Simulation summary

## amorphous InGaZnO4, O atom (bonded to 2 In and 2 Zn; 3.11 Å from the defect) at an O vacancy holding two H (charge 0; as two H on metals; the missing O was bonded to 3 In and 1 Zn; nearest metals Zn at 1.9 Å, In at 2.2 Å, In at 2.2 Å, In at 2.3 Å and Zn at 3.0 Å)
LAK on r²SCAN geometries results
remark: such values missed their lab check; a learned potential made the glass; the sign means little, as η is near 1
quadrupole coupling C_Q of ¹⁷O: -1.65 MHz